Calculated properties

Q: What does r2SCAN meta-GGA give for Nb3Ru4Ni (space group I4/mmm, tetragonal)?
A: The net magnetic moment is 0.1 μB per atom.

Task: estimate the r2SCAN meta-GGA result for CoZnAl2 (space group Cmcm, orthorhombic).
Answer: longitudinal speed of sound in a polycrystal 6.140 km/s, transverse speed of sound in a polycrystal 3.486 km/s and elastic Debye temperature 484.1 K

Task: estimate the DFT (PBEsol) result for CaAgTeF (space group P4/nmm, tetragonal) (remark: doubtful).
Answer: hole mass (harmonic mean over directions) 0.414 m_e

Task: estimate the DFT-LDA result for TeBr (space group P-1, triclinic) (at the lattice parameters of TeI).
Answer: hole mass (harmonic mean over directions) 2.220 m_e